formula & theory & remark & dissociation energy at 0 K [eV] \\
\hline
gas-phase dissociation SiCl(NMe2) → SiCl + NMe2 & CCSD(T)//ωB97X-D3(BJ) & not checked against measurements & 4.09 \\